perovskite-structured BaSnO₃ ((110) film at -2% biaxial strain, space group Imma, pseudocubic axes a ≤ b, single domain at 0 K and fixed strain) was studied in LDA (remark: not checked against measurements; functionals give different space groups), where its mean zero-frequency dielectric permittivity ε(0) equals 17.8, its out-of-plane static dielectric constant equals 18.5, its a-axis static dielectric constant equals 18.3, its static dielectric constant along b equals 18.3 and its total (ionic + electronic) dielectric constant in the c direction equals 16.6. Within r2SCAN+rVV10 with PBEsol's Born charges and ε∞, an anatase TiO₂ supercell of 8 formula units with 1 Zn substituting for Ti and 2 F for O (most stable ordering identified (P4̄2m), optimized at zero stress, undistorted anatase axes labeled so that a ≤ b, single-domain state at 0 K and fixed strain) (remark: this method missed its lab check) is found to have a mean zero-frequency dielectric permittivity ε(0) of 45.9, an a-axis static dielectric constant of 56.8, a static dielectric constant along b of 56.8 and a total (ionic + electronic) dielectric constant in the c direction of 24.0. Ca-substituted perovskite BaTiO₃ (5 Ca on Ba sites per 8 formula units) (one quasi-random cell, stress-free, space group Pmm2, pseudocubic axes a ≤ b ≤ c, single domain at 0 K and fixed strain) was studied in PBEsol (remark: the same calculation in r2SCAN+rVV10 missed its lab check; the perovskite cell's tilts and polarity may come from its cation order; the cell is polar, so this may be a frozen ferroelectric's response), where its mean zero-frequency dielectric permittivity ε(0) equals 118, its a-axis static dielectric constant equals 171, its static dielectric constant along b equals 152 and its total (ionic + electronic) dielectric constant in the c direction equals 29.5. Y-doped tetragonal (P42/nmc) HfO₂ with Y on 6.25% of cation sites and compensating vacancies on 1.56% of O sites (lattice-matched to the polar phase's (111) plane under -3% biaxial strain, own minimum-energy orientation, cation disorder from a single Hf₃₀Y₂O₆₃ SQS) was studied in LDA (remark: the same calculation in r2SCAN+rVV10 missed its lab check; the tetragonal cell is distorted, and is tetragonal only on average), where its average clamped static dielectric constant equals 23.6, its clamped out-of-plane static dielectric constant, with the fourfold axis tilted about 55° from the normal equals 25.1, its lowest principal static dielectric constant at constant strain equals 16.7, its intermediate principal clamped static permittivity ε^S equals 24.9 and its highest principal static k value at fixed strain equals 29.1. Within HSE06, tetragonal (P42/nmc) Hf0.5Zr0.5O2 with Fe on 18.8% of the cation sites and compensating vacancies on 4.69% of the O sites (stress-free, one quasi-random Hf13Zr13Fe6O61 cell) (remark: the same calculation in r2SCAN+rVV10 missed its lab check; the tetragonal cell is distorted, and is tetragonal only on average) is found to have an average clamped static dielectric constant of 28.2, a lowest principal static dielectric constant at constant strain of 21.5, an intermediate principal clamped static permittivity ε^S of 27.9 and a highest principal static k value at fixed strain of 35.2. O-deficient, La-doped monoclinic Hf₀.₅Zr₀.₅O₂ (P21/c), 12.5% of cation sites holding La and 3.12% of O sites empty for charge neutrality (fully relaxed, single Hf₁₄Zr₁₄La₄O₆₂ SQS) was studied in r2SCAN+rVV10, where its average clamped static dielectric constant equals 19.7, its lowest principal static dielectric constant at constant strain equals 17.0, its intermediate principal clamped static permittivity ε^S equals 20.2 and its highest principal static k value at fixed strain equals 21.8. Within PBEsol, the polar Pca2₁ phase of ZrO₂ with 6.25 cat.% Al and 3.12 cat.% W (fully relaxed, single Zr₂₉Al₂WO₆₄ SQS) is found to have an average clamped static dielectric constant of 29.2, a static k value along the long a-axis at fixed strain of 21.8, a static relative permittivity εr along the b axis at constant strain of 31.3 and a static k value along the polar c axis at fixed strain of 34.6. anatase TiO2 with 4 Zr for Ti in 8 formula units (one quasi-random cell, stress-free, space group P21, the ideal anatase cell's axes a ≤ b, single domain at 0 K and fixed strain) was studied in r2SCAN+rVV10 with PBEsol's Born charges and ε∞ (remark: this method missed its lab check; functionals disagree on how polar it is; the cell is polar, so this may be a frozen ferroelectric's response), where its mean zero-frequency dielectric permittivity ε(0) equals 39.6, its a-axis static dielectric constant equals 47.4, its static dielectric constant along b equals 47.4 and its total (ionic + electronic) dielectric constant in the c direction equals 24.0. Within r2SCAN, monoclinic (P21/c) HfO2 with Ce on 3.12% of the cation sites (stress-free, one quasi-random Hf31CeO64 cell) is found to have an average clamped static dielectric constant of 18.1, a lowest principal static dielectric constant at constant strain of 15.0, an intermediate principal clamped static permittivity ε^S of 18.7 and a highest principal static k value at fixed strain of 20.6. polar orthorhombic (Pca21) ZrO₂ with Ga on 6.25% of the cation sites and compensating vacancies on 1.56% of the O sites ((001) film, 0% epitaxial strain, one Zr₃₀Ga₂O₆₃ SQS supercell) was studied in r2SCAN (remark: not checked against measurements), where its average clamped static dielectric constant equals 28.9, its static dielectric constant normal to the film at fixed strain equals 36.1, its mean electronic dielectric constant equals 4.96, its static k value along the long a-axis at fixed strain equals 21.5, its static relative permittivity εr along the b axis at constant strain equals 29.0 and its static k value along the polar c axis at fixed strain equals 36.1. polar orthorhombic (Pca21) Hf₀.₅Zr₀.₅O₂ with Mg on 3.12% of the cation sites and compensating vacancies on 1.56% of the O sites ((001) film, +2% epitaxial strain, one Zr₁₆Hf₁₅MgO₆₃ SQS supercell) was studied in PBEsol (remark: not checked against measurements), where its average clamped static dielectric constant equals 26.6, its static dielectric constant normal to the film at fixed strain equals 27.2, its mean electronic dielectric constant equals 5.24, its static k value along the long a-axis at fixed strain equals 22.3, its static relative permittivity εr along the b axis at constant strain equals 30.2 and its static k value along the polar c axis at fixed strain equals 27.2. Within PBEsol, polar orthorhombic (Pca21) HfO₂ with La on 6.25% of the cation sites and compensating vacancies on 1.56% of the O sites ((001) film, -1% epitaxial strain, one Hf₃₀La₂O₆₃ SQS supercell) (remark: not checked against measurements) is found to have an average clamped static dielectric constant of 22.5, a static dielectric constant normal to the film at fixed strain of 23.6, a mean electronic dielectric constant of 5.12, a static k value along the long a-axis at fixed strain of 20.1, a static relative permittivity εr along the b axis at constant strain of 23.7 and a static k value along the polar c axis at fixed strain of 23.6. Within r2SCAN, O-deficient, Al-doped monoclinic HfO₂ (P21/c), 12.5% of cation sites holding Al and 3.12% of O sites empty for charge neutrality (fully relaxed, single Hf₂₈Al₄O₆₂ SQS) is found to have an average clamped static dielectric constant of 17.9, a lowest principal static dielectric constant at constant strain of 14.6, an intermediate principal clamped static permittivity ε^S of 19.4 and a highest principal static k value at fixed strain of 19.7. polar orthorhombic (Pca21) Hf₀.₅Zr₀.₅O₂ with Be on 3.12% of the cation sites and compensating vacancies on 1.56% of the O sites (fully relaxed, single Zr₁₆Hf₁₅BeO₆₃ SQS) was studied in PBEsol, where its average clamped static dielectric constant equals 23.9, its static k value along the long a-axis at fixed strain equals 20.7, its static relative permittivity εr along the b axis at constant strain equals 26.0 and its static k value along the polar c axis at fixed strain equals 25.0. Within LDA, the polar Pca2₁ phase of ZrO₂ with 3.12 cat.% Y and F on 1.56% of anion sites (fully relaxed, single Zr₃₁YO₆₃F SQS) is found to have an average clamped static dielectric constant of 24.2, a static k value along the long a-axis at fixed strain of 21.0, a static relative permittivity εr along the b axis at constant strain of 26.3 and a static k value along the polar c axis at fixed strain of 25.4. Within r2SCAN+rVV10 with PBEsol's Born charges and ε∞, a (110)-oriented rock-salt MgO/BeO superlattice (7 and 1 cation planes in turn, stress-free, space group Pm, pseudocubic axes a ≤ b, single domain at 0 K and fixed strain) (remark: not checked against measurements; r2SCAN+rVV10 misses the rise in permittivity seen in real (Be,Mg)O films) is found to have a mean zero-frequency dielectric permittivity ε(0) of 9.32, a static dielectric constant along the stacking direction of 8.90, an a-axis static dielectric constant of 9.12, a static dielectric constant along b of 9.12 and a total (ionic + electronic) dielectric constant in the c direction of 9.73.